{"formula": "Ba3Ge(PF6)8", "sg": "C2", "case": "(101) surface", "xc": "r2SCAN+rVV10", "ionization potential [eV]": 10.21}
{"formula": "Sr3MnGe2O9", "sg": "P-3m1", "xc": "r²SCAN", "bulk modulus [GPa]": 192}